## gaseous PCl2, name: phosphorus dichloride
binary-encounter-Bethe (BEB) theory on G0W0 levels//ωB97X-D3(BJ) results
remark: not checked against measurements
total ionization cross section at an incident electron energy of 10 eV: 0.113 Å²
total ionization cross section at an incident electron energy of 12 eV: 0.384 Å²
total ionization cross section at an incident electron energy of 15 eV: 1.70 Å²
total ionization cross section at an incident electron energy of 20 eV: 4.29 Å²
total ionization cross section at an incident electron energy of 30 eV: 7.65 Å²
total ionization cross section at an incident electron energy of 50 eV: 10.1 Å²